Simulation summary

According to HSE06, a neutral Y vacancy in La3Y3ScSe8 (R-3m) (30-atom cell, from the pure elements) (remark: doubtful: it includes the strain energy of another functional's geometry) has a formation energy of 1.75 eV.
According to HSE12s, SrAuP (Cmc21) has an electron effective mass of 0.35 m_e.
According to r2SCAN, neutral antisite antimony on the titanium sublattice in Sc2Ti2BiSb (I4mm, #107) (relative to the pure elements, supercell of 30 atoms) has a formation energy of 0.69 eV.
According to PET-MAD-S 1.6 (machine-learned potential), Sc8PdCu2 (C2/m, #12) has a volume of 20.5 Å³/atom.
At the LDA level, a two-dimensional crystal of ReSTe (P-1, #2) (2-layer) shows a calculated band gap of 0.93 eV.
According to LAK, the (001) surface plane of RuSeTe (P21/c, #14) (film 12.3 angstroms in thickness) has an ionization potential of 4.87 eV.
According to r2SCAN+rVV10, a sheet of HfTaS2Te2 has a density of states within about 0.4 eV of the Fermi level of 0.420 states/eV per atom.
According to HSE06, a neutral Y-on-Sc antisite in YSc2InN (P4/mmm) (30-atom cell, from the pure elements) (remark: doubtful: it includes the strain energy of another functional's geometry) has a formation energy of 0.22 eV.
At the rVV10 level, P substituting for S (3-fold site) in LaCr6S8 (R-3) (1 in 16) shows a density of states within about 0.4 eV of the Fermi level of 0.437 states/eV per atom.
According to SCAN+rVV10, a neutral gold monovacancy in Y4AuGaO (P21/m, #11) (supercell of 28 atoms) has a density of states within about 0.4 eV of the Fermi level of 0.505 states/eV per atom.
According to PBEsol+DMFT, tantalum replacing chromium (site 1 of 2) in SrCr4Se8 (R-3m, #166) (on 1 of 8 sublattice sites) has a largest lasting moment of a d shell in the paramagnet of 3.084 μB and a largest instantaneous moment of a d shell of 3.328 μB.
According to PET-OMat-S (machine-learned potential), BaSr2In (P4mm, #99) has a volume of 46.9 Å³/atom.